Computed values

Pt2ZrO6 (No. 162) | DFT (r2SCAN) | distance between the nearest platinum and oxygen atoms: 2.01 Å | distance between the nearest zirconium and oxygen atoms: 2.12 Å
TlV3O6(SeO3)2 (No. 173) | DFT (r2SCAN) | shear modulus of elasticity: 21.1 GPa | Young's modulus: 52.6 GPa | Poisson's ratio: 0.25 | theoretical density: 4.64 g/cm^3 | hydrostatic bulk modulus: 27.9 GPa | universal anisotropy index A^U: 1.1
LaCu2Al3 (No. 63) | DFT (r2SCAN) | La-5d N(E_F) per eV per La atom: 0.84 | La-4f N(E_F) per eV per La atom: 0.090 | Cu-3d N(E_F) per eV per Cu atom: 0.073 | Al-3p N(E_F) per eV per Al atom: 0.18
CoMn2V3(PO4)6 (P1) | r2SCAN+U | elastic constant C11: 194 GPa | elastic constant C12: 102 GPa | elastic constant C13: 97.9 GPa | elastic constant C22: 203 GPa | elastic constant C23: 96.3 GPa | elastic constant C33: 213 GPa